Calculations on MoCl5 adsorbed on a full inhibitor layer of octylphosphonic acid (bound by OctPO3H2 → PC8H18O3* + ½ H2; 5.4 per nm²) on clean tungsten (110) surface (simulation cell cross-section 1.48 nm²) with transition-state theory on r²SCAN+rVV10 (remark: not checked against measurements; each molecule is taken to wait as the bound ion; the adsorbed precursor is ionized, so this holds only at about one per cell; with estimated vibrations) yield an Arrhenius activation energy E$_{a}$,des for desorption of the intact molecule, T = 400 °C of 1.56 eV, a log10 of the pre-exponential for desorption of the adsorbed molecule without reaction, in s⁻¹, at 400 °C of 16.8, a log10(k$_{des}$/s⁻¹) for molecular desorption at 250 °C of 1.8, a log10(k$_{des}$/s⁻¹) for molecular desorption at 400 °C of 5.2 and a log10(k$_{des}$/s⁻¹) for molecular desorption at 550 °C of 7.3.

Calculations on MoO2Cl2 adsorbed on a full inhibitor layer of butanethiol (bound by BuSH → C4H9S* + ½ H2; 5.7 per nm²) on (2×2)-O/Ru(0001) with 1/4 ML of O at hcp sites (simulation cell cross-section 1.76 nm²) with transition-state theory on r²SCAN+rVV10 (remark: not checked against measurements; with estimated vibrations) yield an Arrhenius activation energy E$_{a}$,des for desorption of the intact molecule, T = 400 °C of 0.46 eV, a log10 of the pre-exponential for desorption of the adsorbed molecule without reaction, in s⁻¹, at 400 °C of 16.4, a log10(k$_{des}$/s⁻¹) for molecular desorption at 250 °C of 11.9 and a log10(k$_{des}$/s⁻¹) for molecular desorption at 400 °C of 13.0.

Calculations on H2 adsorbed on amorphous SiO2 with 4.1 OH per nm², carrying the product of O-H* + Mo(MeCp)(CO)2(NO) → O-Mo(CO)2(NO)* + MeCpH (1.45 nm² cell) with transition-state theory on r²SCAN+rVV10 (remark: not checked against measurements; one patch of a glass that a learned potential made; the slab has a lower form) yield an Arrhenius activation energy E$_{a}$,des for desorption of the intact molecule, T = 250 °C of 0.20 eV, a log10 of the pre-exponential for desorption of the adsorbed molecule without reaction, in s⁻¹, at 250 °C of 14.9, a log10(k$_{des}$/s⁻¹) for molecular desorption at 150 °C of 12.5 and a log10(k$_{des}$/s⁻¹) for molecular desorption at 250 °C of 12.9.

Calculations on tricarbonyl(2,3-dimethylbutadiene)ruthenium adsorbed on TiN(111), with a full layer of NH in the places of the next N (0.93 nm² cell) with transition-state theory on optB88-vdW//r²SCAN+rVV10 (remark: not checked against measurements) yield an Arrhenius activation energy E$_{a}$,des for desorption of the intact molecule, T = 250 °C of 0.67 eV, a log10(k$_{des}$/s⁻¹) for molecular desorption at 150 °C of 10.1, a log10(k$_{des}$/s⁻¹) for molecular desorption at 250 °C of 11.7 and a log10(k$_{des}$/s⁻¹) for molecular desorption at 350 °C of 12.7.

Calculations on (cyclopentadienyl)trimethoxohafnium adsorbed on a full inhibitor layer of butanethiol (bound by BuSH + OH* → C4H9S* + H2O; 3.3 per nm²), less one molecule per cell, on a-HfO$_{2}$ slab with 6.7 surface OH per nm² (simulation cell cross-section 1.19 nm²) with transition-state theory on HSE06-D3(BJ)//r²SCAN+rVV10 (remark: not checked against measurements; one patch of a glass that a learned potential made; with estimated vibrations) yield an Arrhenius activation energy E$_{a}$,des for desorption of the intact molecule, T = 250 °C of 1.52 eV, a log10(k$_{des}$/s⁻¹) for molecular desorption at 150 °C of 3.7, a log10(k$_{des}$/s⁻¹) for molecular desorption at 250 °C of 7.2 and a log10(k$_{des}$/s⁻¹) for molecular desorption at 350 °C of 9.5.

With transition-state theory on r²SCAN+rVV10, we obtain for MoO2Cl2 adsorbed on a full inhibitor layer of hexanethiol (bound by HexSH → C6H13S* + ½ H2; 5.9 per nm²), less one molecule per cell, on clean molybdenum (110) surface (simulation cell cross-section 1.54 nm²) (remark: not checked against measurements; it binds more strongly between the inhibitors; the adsorbed precursor is ionized, so this holds only at about one per cell; the reference layer relaxed to a lower form; with estimated vibrations) an Arrhenius activation energy E$_{a}$,des for desorption of the intact molecule, T = 400 °C of 0.75 eV, a log10 of the pre-exponential for desorption of the adsorbed molecule without reaction, in s⁻¹, at 400 °C of 16.4, a log10(k$_{des}$/s⁻¹) for molecular desorption at 250 °C of 9.1, a log10(k$_{des}$/s⁻¹) for molecular desorption at 400 °C of 10.8 and a log10(k$_{des}$/s⁻¹) for molecular desorption at 550 °C of 11.8.

With transition-state theory on rev-vdW-DF2//r²SCAN+rVV10, we obtain for bis(ethylcyclopentadienyl)ruthenium adsorbed on a full inhibitor layer of butyl(dimethylamino)dimethylsilane (bound by SiMe2(nBu)(NMe2) → SiC8H20N* + ½ H2; 1.3 per nm²), less one molecule per cell, on clean copper (111) surface (simulation cell cross-section 1.48 nm²) (remark: not checked against measurements; with estimated vibrations) an Arrhenius activation energy E$_{a}$,des for desorption of the intact molecule, T = 250 °C of 0.83 eV, a log10(k$_{des}$/s⁻¹) for molecular desorption at 150 °C of 8.3, a log10(k$_{des}$/s⁻¹) for molecular desorption at 250 °C of 10.2 and a log10(k$_{des}$/s⁻¹) for molecular desorption at 350 °C of 11.5.